rev-vdW-DF2 gives the reaction Ru(Me-amd)(CO)* → Ru(CO)* + Me-amd* on Ru(0001) precovered with 9.8 O per nm² (1.02 nm² cell, Me-amd: N,N'-dimethylacetamidinate) (remark: this method missed its lab check on clean surfaces' barriers; DFT didn't follow the whole path; it binds differently on the clean surface) a change in transition-state energy from the clean surface, with both energies relative to the gas of 2.11 eV.
optB88-vdW//rev-vdW-DF2 gives the reaction MoCp(CO)2(NO)* → MoCp(CO)(NO)* + CO* on Mo(110) precovered with 1.7 (Cp) per nm² (1.75 nm² cell) (remark: the same calculation in rev-vdW-DF2 missed its lab check on clean surfaces' barriers; the clean surface's value is doubtful) a change in transition-state energy from the clean surface, with both energies relative to the gas of -0.26 eV.
rev-vdW-DF2 predicts that the reaction Rh(acac)(CO)2* + O* → Rh(CH3C(O)CHC(CH2)O)(CO)2* + OH* on Rh(111) precovered with 5.1 O per nm² (1.57 nm² cell, acac: acetylacetonate) (remark: this method missed its lab check on clean surfaces' barriers; the clean surface's cell may differ in width) has a change in transition-state energy from the clean surface, with both energies relative to the gas of 1.34 eV.